Computed values

Within LDA, HfO2 in the polar orthorhombic Pca2_1 structure with S substituted on 6.25% of the anion sites (stress-free, Hf32O60S4 cell) (remark: not checked against measurements) is found to have a mean optical permittivity of 5.66.

Hf0.5Zr0.5O2 in the tetragonal P42/nmc structure with Ta replacing 12.5% of the cations and N replacing 6.25% of the anions (stress-free, one quasi-random Hf14Zr14Ta4O60N4 cell) was studied in r2SCAN+rVV10 (remark: not checked against measurements; the tetragonal cell is distorted, and is tetragonal only on average; the atoms moved further after the cell was relaxed, which leaves some stress), where its mean optical permittivity equals 5.21.

polar orthorhombic (Pca21) ZrO2 with Ge on 6.25% of the cation sites and Ti on 6.25% of the cation sites (stress-free, one quasi-random Zr28Ge2Ti2O64 cell) was studied in r2SCAN+rVV10 (remark: not checked against measurements; the polar phase is strongly distorted), where its mean optical permittivity equals 5.05.

tetragonal (P42/nmc) Hf0.5Zr0.5O2 with Sr on 6.25% of the cation sites and Ta on 12.5% of the cation sites (stress-free, one quasi-random Hf13Zr13Ta4Sr2O64 cell) was studied in PBEsol (remark: not checked against measurements; the tetragonal cell is distorted, and is tetragonal only on average), where its mean optical permittivity equals 5.43.

Within r2SCAN+rVV10, monoclinic (P21/c) ZrO2 with Mg on 6.25% of the cation sites and Ta on 12.5% of the cation sites (stress-free, one quasi-random Zr26Ta4Mg2O64 cell) (remark: not checked against measurements) is found to have a mean optical permittivity of 4.88.

Within PBEsol, tetragonal (P42/nmc) Hf0.25Zr0.75O2 doped with 3.12 at.% Ti (cation basis) (stress-free, one quasi-random Zr24Hf7TiO64 cell) (remark: not checked against measurements) is found to have a mean optical permittivity of 5.53.

Within r2SCAN, Y/V co-doped tetragonal Hf0.5Zr0.5O2 (P42/nmc) with 9.38% Y and 9.38% V on the cation sites (stress-free, one quasi-random Hf13Zr13Y3V3O64 cell) (remark: not checked against measurements) is found to have a mean optical permittivity of 4.98.

tetragonal (P42/nmc) ZrO2 with Tm on 6.25% of the cation sites and compensating vacancies on 1.56% of the O sites (stress-free, one quasi-random Zr30Tm2O63 cell) was studied in LDA (remark: not checked against measurements), where its mean optical permittivity equals 5.52.

gadolinium-doped Hf0.75Zr0.25O2, monoclinic P21/c polymorph, 6.25% cation-site substitution, 1.56% of O sites vacant as compensation (stress-free, one quasi-random Hf23Zr7Gd2O63 cell) was studied in r2SCAN+rVV10 (remark: not checked against measurements), where its mean optical permittivity equals 4.58.

Within HSE06, P21/c HfO2 with 3.12% of the cations replaced by Sr and 6.25% by Nb (stress-free, one quasi-random Hf29Nb2SrO64 cell) (remark: not checked against measurements) is found to have a mean optical permittivity of 4.34.

the tetragonal (P42/nmc) phase of Hf0.5Zr0.5O2 doped with Ba on 6.25% of cation sites, with 3.12% of the O sites vacant for charge compensation (clamped to the polar phase's (111) plane at 0% biaxial strain, in its own lowest orientation, one quasi-random Hf15Zr15Ba2O62 cell) was studied in r2SCAN+rVV10 (remark: not checked against measurements; the tetragonal cell is distorted, and is tetragonal only on average), where its mean optical permittivity equals 4.83.